An ordered monolayer of the carboxylic acid C12H22O2 (R-COOH → RCOO* + ½ H2, R = undec-10-enyl) on Al(111) (clean surface) (molecular coverage 4.84 nm⁻², 1 per periodic cell) was studied in optB88-vdW on rev-vdW-DF2 geometries (remark: not checked against measurements; a thicker slab binds a little more weakly), where its ΔE<sub>rxn</sub> per molecule (vs uncoated surface + gas, negative if favourable) equals -3.08 eV.
Within BEEF-vdW on rev-vdW-DF2 geometries, an ordered monolayer of the amine C10H6F17N (R-NH2 → RNH2*, R = 1H,1H,2H,2H-perfluorodecyl) on Ti(0001) (clean surface) (molecular coverage 2.69 nm⁻², 1 per periodic cell) (remark: not checked against measurements; r2SCAN+rVV10's magnetism here may be an artefact; without spin, though the layer may be magnetic) is found to have a ΔE<sub>rxn</sub> per molecule (vs uncoated surface + gas, negative if favourable) of -1.75 eV.
Within optB88-vdW on rev-vdW-DF2 geometries, an ordered monolayer of the carboxylic acid C13H26O2 (R-COOH → RCOO* + ½ H2, R = dodecyl) on bare CoSi2(111), ending in a Si-Co-Si trilayer (molecular coverage 3.28 nm⁻², 2 per periodic cell) (remark: not checked against measurements) is found to have a ΔE<sub>rxn</sub> per molecule (vs uncoated surface + gas, negative if favourable) of -2.24 eV.
Within BEEF-vdW on rev-vdW-DF2 geometries, an ordered monolayer of the thiol C7H8S (R-SH → RS* + H*, R = benzyl, H* on a surface anion) on pristine (001) facet of monoclinic-phase HfO<sub>2</sub> (molecular coverage 2.53 nm⁻², 2 per periodic cell) (remark: not checked against measurements; the surface may rebuild to a lower form; includes a rearrangement of the surface) is found to have a ΔE<sub>rxn</sub> per molecule (vs uncoated surface + gas, negative if favourable) of -1.52 eV.
Within optB88-vdW on rev-vdW-DF2 geometries, an ordered monolayer of the amine C6H7N (R-NH2 → RNH2*, R = phenyl) on bare Ta(110) (4.35 molecules per nm², 2 per cell) (remark: not checked against measurements; not every molecule is bonded to the surface; a ring has leant over, and binds through its carbons) is found to have a ΔE<sub>rxn</sub> per molecule (vs uncoated surface + gas, negative if favourable) of -1.64 eV.
Within r2SCAN+rVV10 on rev-vdW-DF2 geometries, an ordered monolayer of the carboxylic acid C12H22O2 (R-COOH → RCOO* + H*, R = undec-10-enyl, H* on a surface anion) on uncovered (10-10) surface of hexagonal wurtzite-type ZnO (molecular coverage 4.47 nm⁻², 3 per periodic cell) (remark: not checked against measurements) is found to have a ΔE<sub>rxn</sub> per molecule (vs uncoated surface + gas, negative if favourable) of -2.94 eV.
Within BEEF-vdW on rev-vdW-DF2 geometries, an ordered monolayer of the thiol C10H5F17S (R-SH → RS* + H*, R = 1H,1H,2H,2H-perfluorodecyl, H* on a surface anion) on rutile SnO<sub>2</sub>, clean (110) surface (molecular coverage 1.86 nm⁻², 2 per periodic cell) (remark: not checked against measurements; sensitive to the slab's thickness) is found to have a ΔE<sub>rxn</sub> per molecule (vs uncoated surface + gas, negative if favourable) of -2.40 eV.
Within BEEF-vdW on rev-vdW-DF2 geometries, an ordered monolayer of the phosphonic acid C12H27O3P (R-PO(OH)2 → RPO3H* + H*, R = dodecyl, H* on a surface anion) on rutile GeO<sub>2</sub>, clean (110) surface (molecular coverage 3.74 nm⁻², 2 per periodic cell) (remark: not checked against measurements; sensitive to the slab's thickness) is found to have a ΔE<sub>rxn</sub> per molecule (vs uncoated surface + gas, negative if favourable) of -2.53 eV.